Simulation summary

HSE06 run on oxygen interstitial near the heterointerface of an amorphous HfO2 film on amorphous In3GaZn2O8, located 4.3 Å from interface 2 within a-In3GaZn2O8, at q = +2 bonded to 1 In + 2 O, at q = -2 bonded to 3 In + 1 Zn (remark: one site in one model; a metastable level; the glass itself may hold the carrier; includes a wider rearrangement of the stack; not converged with the cell's size; this method missed its lab check; includes rebonding) finished: charge transition level above the a-In3GaZn2O8 VBM for -1 → -2, at the fixed geometry of the initial charge state = 2.49 eV, E_relax after vertical transition (-1 → -2) = 1.62 eV, 1D configuration coordinate offset ΔQ, charge states -1/-2 = 9.2 amu^½ Å